DFT results

Compound; Symmetry; Case; Theory; Remark; Result
monoclinic SnHfZn₂O₆; #14; -; GGA-PBEsol; -; volume 11.1 Å³/atom
tetragonal Al₄CuNi₂Co; #99; neutral missing Cu atom, 32-atom host supercell, chemical potentials taken from the elemental phases; LDA; doubtful: it includes the strain energy of another functional's geometry; defect formation energy 0.65 eV
A15 Cr₃Ge; -; Mn substituting for Ge, sublattice concentration 1/8; LDA; doubtful; substitution energy 1.09 eV
rhombohedral Sn₃WS₄Se₄; #160; neutral missing Sn atom, cell size N_atoms = 48; r2SCAN+SOC; -; density of states within about 0.4 eV of the Fermi level 0.304 states/eV per atom
monoclinic Sr₄SbBr₅; #12; neutral missing Sr atom (next to 4 Br and 2 Sb), cell size N_atoms = 30; r²SCAN; -; "calculated widest gap near the Fermi level 0.978 eV; calculated gap between filled and empty levels 0.978 eV"
rhombohedral NbTaSr₃O₈; #160; -; MS2; -; energy of formation -2.96 eV/atom
trigonal Al₂InScN₄; #156; (112̄0) facet, 5.0 Å slab; HSEsol; -; calculated band gap 1.98 eV
orthorhombic CuAu₅; #65; -; GGA-PBEsol; -; energy of formation -0.02 eV/atom